hybrid DFT (HSE06) predicts that GaRbI<sub>3</sub> in P2<sub>1</sub>/c has a calculated band gap of 3.42 eV.